DFT results

crystal & system & theory & remark & result \\
\hline
gaseous CCl3O⁺ & singlet, in loosely held pieces, cation of: trichloromethoxy radical & ωB97X-D3(BJ) & - & least positive Hirshfeld partial charge among the chlorine atoms 0.05 e; highest net charge on an individual chlorine atom from Hirshfeld population analysis 0.45 e; q$_{Hirshfeld}$(C) 0.38 e; q$_{Hirshfeld}$(O) 0.06 e \\
two-terminal structure with fcc Cu(111) leads joined by a bcc W(110) film of 7 atomic layers & layers named in order from the bottom, domain matching 9:7:9 in surface cells, strain within 1.7%, close-packed rows offset in azimuth by 7° then 7° relative to the preceding layer, one lead twinned relative to the other & r2SCAN meta-GGA & an idealized interface & vertical distance between the facing atomic planes of W and the Cu above it 2.24 angstrom; smallest W–Cu nearest-neighbour separation across the upper W/Cu interface 2.61 angstrom \\
hydroxylated α-cristobalite SiO$_2$(101) (single silanols, 4.9 OH/nm²) & N atom (in C7H13N2Zr; bonded to 2 C and Zr) of the adsorbed product of the step O-Zr(C5H5)(NMe2)2* + NH3 → O-Zr(C5H5)(NH2)(NMe2)* + HNMe2 (earlier: ZrCp(NMe2)3 binds at O-H and loses NMe2 as HNMe2), surface coverage 0.61 nm⁻² & r²SCAN on r²SCAN+rVV10 geometries & the product may have lower forms & Bader atomic charge q(N) in the electronic ground state -1.30 e; Bader charge on core-ionised N, counting the hole's positive charge -1.21 e; adsorbate Bader electron gain in the core-hole state (overstates charge transfer) 0.12 \\
Cl-terminated Si(100)-(2×1) (one Cl per dimer atom) & C atom (in C2H5; bonded to 3 H and C) of reacted AlEt3 (split into C4H10AlCl (with Cl from the slab, with no bond to the surface) and C2H5 (on Si)), surface coverage 0.85 nm⁻² & r²SCAN ΔSCF on r²SCAN+rVV10 geometries & its lab check passed, but had no case like this; other products may be lower & C 1s XPS binding energy referred to the vacuum level of the surface before adsorption and calibrated to a single measured peak 289.50 eV \\
the gas-phase dissociative ionization e⁻ + HCNH → HNC + H⁺ + 2 e⁻ & parent molecule: iminomethyl radical & r²SCAN-D4//ωB97X-D3(BJ) & not checked against measurements & thermodynamic threshold (T = 0 K) 15.23 eV \\
Ta(CH$_3$)(NH$_2$)Cl$_2$* decomposition to Ta(NH$_2$)Cl$_2$* and CH$_3$* over the N-terminated (10$\bar{1}$1) facet of epsilon-TaN & - & RPBE//rev-vdW-DF2 & the barrier may be too low, as DFT didn't follow the whole path & activation energy from the adsorbed reactant 0.58 eV \\
reaction NbCp(CO)4(g) + 4 SiH3Cl(g) → NbSi2(s) + 5/3 CH3CCH(g) + 2 SiCl2(g) + 4 CO(g) + 31/6 H2(g) & - & CCSD(T) with measured sublimation enthalpies and rev-vdW-DF2's formation energy of the solid & - & reaction enthalpy at 298 K 4.95 eV \\
wurtzite GaN with Si on 18.8% of the cation sites and compensating vacancies on 6.25% of the cation sites & stress-free, one quasi-random Ga36Si9N48 cell, lowest unconstrained path found for polarization reversal in 48 formula units & DFT (PBEsol) & not checked against measurements & ferroelectric switching energy barrier 87.2 meV per formula unit \\
amorphous In2O3 & O atom (bonded to 4 In; 3.81 Å from the defect) at an O vacancy holding one H (charge +1; as H on metal; the missing O was bonded to 3 In; nearest metals In at 2.1 Å, In at 2.3 Å, In at 3.1 Å, In at 3.7 Å and In at 3.9 Å) & HSE06 on r²SCAN geometries & such values missed their lab check; a learned potential made the glass; includes a lasting rearrangement of the glass; the sign means little, as η is near 1 & ¹⁷O quadrupole coupling constant (C_Q) 2.76 MHz \\
amorphous Ga-Zn oxide (Ga:Zn = 5:1) & Ga atom (bonded to 5 O; 3.78 Å from the defect) at an O vacancy (charge 0; the missing O was bonded to 3 Ga; nearest metals Ga at 1.6 Å, Ga at 1.6 Å, Ga at 2.3 Å, Ga at 3.3 Å and Ga at 3.7 Å) & r2SCAN meta-GGA & such values missed their lab check; a learned potential made the glass & ⁷¹Ga quadrupole coupling C_Q (eQV_zz/h) -14.1 MHz; asymmetry η$_Q$ of the quadrupole coupling tensor 0.85 \\
Pca21-phase ZrO$_2$ with silicon on 6.25% of its cation sites and charge-uncompensated vacancies on 1.56% of its O sites & unstressed, one Zr$_{30}$Si$_2$O$_{63}$ special quasi-random structure, single-domain, long axis labelled 1, positive 3 along the polarization relative to the fluorite parent phase & DFT (PBEsol) & not checked against measurements & e33 -1.52 C/m2; e31 -1.29 C/m2; e32 -1.31 C/m2; e15 -0.20 C/m2; e24 0.85 C/m2 \\
N occupying the oxygen site in amorphous 2:1:2 In-Ga-Zn oxide & on O site, pre-defect bond distances to Ga/Zn/In = 1.80/1.96/2.10 Å & DD-PBE0 & a learned potential made the glass; not checked against measurements, and a related check on crystals missed; a single hole may be bound too weakly; one site in one model & effective correlation energy U_eff 0.72 eV \\